According to PBEsol, Al3As2P (space group P3m1) has a lowest optical phonon at the zone centre (negative if imaginary) of 65.46 cm⁻¹, a mean electronic relative permittivity of 9.062, a long-wavelength refractive index (mean over directions) of 3.010 and a birefringence (extraordinary less ordinary index) of -0.002.
At the PBEsol level, monoclinic ZnTeO4 (space group P2/c) (at 12 GPa) shows a lowest optical phonon at the zone centre (negative if imaginary) of 136.7 cm⁻¹.
At the PBEsol level, orthorhombic Ti4ZnCoN2 (space group Amm2) (+2.4% biaxial (010) strain at constant perpendicular cell length) shows a lowest optical phonon at the zone centre (negative if imaginary) of -39.19 cm⁻¹.
At the SevenNet-0 (machine-learned potential) level, BaVNiP2 (space group I-4m2) (-0.8% biaxial strain in the (110) plane) shows a lowest optical phonon at the zone centre (negative if imaginary) of 82.49 cm⁻¹.
According to PBEsol, CsZnTlF4 (space group I4mm) has a lowest optical phonon at the zone centre (negative if imaginary) of 32.66 cm⁻¹, a mean electronic relative permittivity of 2.964, a long-wavelength refractive index (mean over directions) of 1.722 and a birefringence (extraordinary less ordinary index) of -0.043.
According to MACE-MPA-0 (machine-learned potential), orthorhombic CaCd3O4 (space group Pmmm) has a lowest optical phonon at the zone centre (negative if imaginary) of 87.83 cm⁻¹.
At the PET-MAD-S 1.6 (machine-learned potential) level, orthorhombic NbMoRuPt (space group Pmmm) shows a lowest optical phonon at the zone centre (negative if imaginary) of 92.53 cm⁻¹.
According to PBEsol, ilmenite-type CaSnO3 (-2% (0001) biaxial strain) has a lowest optical phonon at the zone centre (negative if imaginary) of 152.1 cm⁻¹, a mean electronic relative permittivity of 3.863, a long-wavelength refractive index (mean over directions) of 1.965 and a birefringence (extraordinary less ordinary index) of -0.069.